Computed values

Compound & Space group & Case & Functional & Remark & Result & expt. \\
\hline
TiIrO$_4$ & No. 14 & - & r2SCAN meta-GGA & - & net spin moment 0.00 μB/atom & - \\
CuCd$_3$Os$_4$O$_{14}$ & No. 5 & - & r2SCAN+U & - & largest atom-resolved magnetic moment 1.11 Bohr magnetons; net magnetization 0.00 T & - \\
Hf$_2$Mn$_3$Si & No. 166 & - & r2SCAN meta-GGA & - & incompressibility 111 GPa & - \\
AgCuHgSiS$_4$ & No. 82 & - & derived from r2SCAN and from the RPA on the volume (on r2SCAN's orbitals) & - & RPA-induced shrinkage 0.0 % & - \\
MnRu & Pm-3m & - & r2SCAN meta-GGA & - & shear modulus μ 112 GPa; E 285 GPa & - \\
CaPd2O2(SeO4) & P-1 & - & r2SCAN meta-GGA & - & volumetric mass density 5.26 g/cc; formation energy ΔE$_{cp}$ relative to the most competing phases 51 meV/atom; cohesive energy (E$_{coh}$) 4.26 eV/atom & - \\
InSnAs & P-3m1 & - & r2SCAN+rVV10 & - & shear modulus μ 25 GPa; E 64 GPa & - \\
SrSn$_2$Bi$_2$As$_2$ & No. 166 & - & r2SCAN meta-GGA & - & volumetric mass density 6.86 g/cc; formation energy ΔE$_{cp}$ relative to the most competing phases 28 meV/atom; cohesive energy (E$_{coh}$) 3.08 eV/atom; electronic DOS g(E$_F$) 0.03 per eV per atom & - \\
BiNbSe$_4$ & No. 143 & - & r2SCAN+rVV10 & - & volumetric mass density 6.57 g/cc; formation energy ΔE$_{cp}$ relative to the most competing phases 31 meV/atom; electronic DOS g(E$_F$) 0.19 per eV per atom & - \\
Na$_2$Cd$_{12}$Se$_2$S$_{13}$ & No. 1 & - & r2SCAN+rVV10 & - & net spin moment 0.00 μB/atom & - \\
Mg$_2$Si$_5$N$_8$ & No. 9 & - & r2SCAN meta-GGA & - & incompressibility 165 GPa & - \\
Co3Ni & I4/mmm & (111) surface & r2SCAN meta-GGA & - & surface formation energy 2.57 J/m2 & - \\
thulium sesquisulfide & No. 193 & - & r2SCAN meta-GGA & 4f levels left out & calculated electronic band gap 1.84 eV & Tm2S3 (cubic): band gap = 2.43 eV \\
NiIrO$_3$ & No. 2 & - & r2SCAN+U & - & calculated smallest valence-to-conduction band separation at the same k-point 0.38 eV & - \\
Sr$_3$AuPO$_2$ & No. 156 & - & r2SCAN meta-GGA & the magnetic order is undecided & net spin moment 0.01 μB/atom & - \\
Sr$_3$WP$_4$ & No. 12 & - & r2SCAN meta-GGA & - & volumetric mass density 4.36 g/cc; cohesive energy (E$_{coh}$) 4.12 eV/atom; electronic DOS g(E$_F$) 0.223 per eV per atom & - \\
Ra4Bi2O9 & P-1 & - & r2SCAN meta-GGA & - & net spin moment 0.00 μB/atom & - \\
Rh3F4 & P-1 & - & r2SCAN meta-GGA & - & V/N 12.2 Å3/atom & - \\
SrRh2Ge4 & P63/mmc & - & PET-MAD, harmonic, on a structure that the potential relaxed and DFT didn't & - & lowest zone-center optical phonon frequency (MLIP, imaginary shown as negative) 36 1/cm; highest Γ-point phonon frequency without LO-TO splitting (machine-learning potential) 213 1/cm; lowest cell-doubling zone-boundary phonon frequency (MLIP, imaginary modes shown as negative) 21 1/cm; frequency of the most unstable phonon mode with a machine-learned interatomic potential (negative, or 0 if all modes are stable) 0 1/cm; maximum phonon frequency (machine-learning potential) 222 1/cm; MLIP-predicted mean phonon wavenumber 144 1/cm & - \\
Cu2TiTe2 & P-3m1 & - & HSE06+D3 & - & V/N 20.3 Å3/atom & - \\
FeScO$_3$ & No. 8 & - & r2SCAN meta-GGA & - & ΔE$_f$ -2.67 eV/atom & - \\
Zn$_3$MoO$_6$ & No. 5 & - & r2SCAN meta-GGA & - & incompressibility 129 GPa & - \\
Au2 Mo1 O6 Ru1 & P-1, No. 2 & - & r2SCAN+U & - & calculated electronic band gap 0.00 eV & - \\
Li3NbTe4 & P-43m & - & r2SCAN+rVV10 & - & ΔE$_f$ -0.75 eV/atom & - \\
MgRu$_2$Se$_5$ & No. 36 & - & r2SCAN+rVV10 & - & volumetric mass density 6.83 g/cc; formation energy ΔE$_{cp}$ relative to the most competing phases 57 meV/atom; cohesive energy (E$_{coh}$) 4.31 eV/atom & - \\
Hf$_8$N$_5$ & No. 115 & - & r2SCAN meta-GGA & - & shear modulus μ 92 GPa; E 242 GPa & - \\
MnCoGe$_2$ & No. 12 & - & r2SCAN meta-GGA & - & volumetric mass density 7.56 g/cc; formation energy ΔE$_{cp}$ relative to the most competing phases 106 meV/atom; cohesive energy (E$_{coh}$) 4.00 eV/atom; electronic DOS g(E$_F$) 0.48 per eV per atom & - \\
VPdAu & No. 15 & - & r2SCAN meta-GGA & - & V/N 15.4 Å3/atom & - \\
Y$_2$MoN$_4$ & No. 4 & - & r2SCAN meta-GGA & - & ΔE$_f$ -1.28 eV/atom & - \\
HfRuTe$_4$ & No. 11 & - & r2SCAN+rVV10 & - & V/N 27.0 Å3/atom & - \\
Na$_3$LaBi$_2$Se$_6$ & No. 12 & - & r2SCAN+rVV10 & - & shear modulus μ 24 GPa; E 60 GPa & - \\
VSBr & No. 11 & - & r2SCAN+rVV10 & the magnetic order is undecided & net spin moment 0.67 μB/atom & - \\